Simulation summary

HSE gives a near-interfacial Fe_i defect in the SiO2-on-Si(001) structure (model #2) (1.5 Å on the Si side of interface 1, coordinated by 4 O at charge +2 and by 6 Si at charge -2) (remark: one site in one model; includes a wider rearrangement of the stack; the defect moves or rebonds away from this site; a charge may be bound only by the small cell) a trap energy E_T − E_V for the +1/0 transition, referenced to the Si valence band of 1.08 eV, a CTL (+1/0) depth below the Si CBM of 0.04 eV, a +1/0 CTL referenced to the VBM of amorphous SiO2 of 4.85 eV and an E_CBM(a-SiO2) − ε(+1/0) of 2.63 eV.
r²SCAN predicts that H interstitial near the interfaces of HfO2 on SiO2 on Si(001) (in amorphous SiO2, 1.4 Å from interface 1 (SiO2 on the top Si(001) surface), bonded to 2 Si for q = +1 and 1 Si for q = -1) (remark: one site in one model; its rebonding leaves an atom further out short of a bond; the same calculation in HSE06 missed its lab check) has a trap energy E_T − E_V for the 0/-1 transition, referenced to the Si valence band of 0.64 eV.